At the DFT-r2SCAN level, AgCu7Pd4 in No. 2 shows an E_form of -0.06 eV atom⁻¹.
At the DFT-r2SCAN level, MoFe2GaN in P4/mmm shows a volume magnetization μ0M of 0.80 T and a P(EF) of -90 %.